Computed values

Compound & Space group & Case & Functional & Remark & Result \\
\hline
monoclinic HfO$_{2}$(001) hydroxylated to 7.6 bridged OH groups/nm² & - & C atom (bonded to 3 H and C; 2.5 Å above the adsorbate-free surface's top heavy atom) of intact adsorbed acetylacetone (enol), adsorption density 0.95 nm⁻² & HSE06 ΔSCF on r2SCAN+rVV10 geometries & not checked against measurements; at best metastable, as a reacted form is lower & carbon 1s core-electron binding energy shift (ΔCEBE) relative to the C site bonded to 3 H and one C in gaseous H(acac), 1.50 Å from its non-hydrogen neighbor -0.74 eV \\
gaseous SnF(OH)3 & - & name: fluorotrihydroxotin & binary-encounter-Bethe (BEB) theory on G0W0 levels//ωB97X-D3(BJ) & not checked against measurements & electron energy E$_{max}$ at peak ionization cross section 94 eV \\
α-quartz O$_{2}$Si & - & S–vacancy defect pair (S$_{O}$–Va$_{Si}$), charge +1, spin 1/2, about C1 symmetry, nucleus: Si with 4 O at 1.59 to 1.64 Å, 2.99 Å from the atom with the most spin & PBEsol on HSE06 geometries & this charge is never the stable one; the isotropic part lacks core polarization & Si-29 contact hyperfine constant 11.7 MHz; ²⁹Si anisotropic HFCC A$_{aniso}$ (A∥ = A$_{iso}$ + 2A_aniso) -1.67 MHz \\
diamond cubic Si & Fd$\bar{3}$m, cubic & Sn–Cu defect pair (Sn$_{Si}$–Cu$_{i}$), charge 0, spin 1/2, about C2v symmetry, nucleus: Si with 4 Si at 2.36 to 2.38 Å and 1 Cu at 2.77 Å, 2.77 Å from the atom with the most spin & DD-PBE0 on HSE06 geometries & probably depends on the cell's size; the isotropic part lacks core polarization & Si-29 contact hyperfine constant -27.9 MHz; ²⁹Si anisotropic HFCC A$_{aniso}$ (A∥ = A$_{iso}$ + 2A_aniso) -0.24 MHz \\